We ran PBEsol on HSE06 geometries on La on Hf's site next to W on Hf's site in monoclinic HfO2 in P21/c (charge -2, spin 3/2, about C1 symmetry, nucleus: Hf with 7 O at 2.03 to 2.27 Å, 3.35 Å from the atom with the most spin) (remark: hardly checked against measurements for such a metal; the isotropic part lacks core polarization) and found that its isotropic hyperfine coupling constant of ¹⁷⁷Hf is 6.86 MHz and its ¹⁷⁷Hf anisotropic hyperfine parameter b (A∥ = a + 2b) is -0.28 MHz.